Computed values

According to GGA-PBEsol, ordered Si$_{0.5}$Ge$_{0.5}$ in Pm, #6 has a shortest Si nearest-neighbor distance of 2.355 Å.